Computed values

- Zn2NaK3F9 (#164): DFT-r2SCAN site moments (Zn) 0.17 μB
- AgNdBaS3 (#63): r²SCAN+rVV10 mean electron effective mass 0.71 electron masses